DFT results

Compound, Symmetry, System, Method, Calculated minimum vertical band gap [eV]
orthorhombic KYSn₂O₆, Amm2, started as Cm, DFT (r2SCAN), 3.048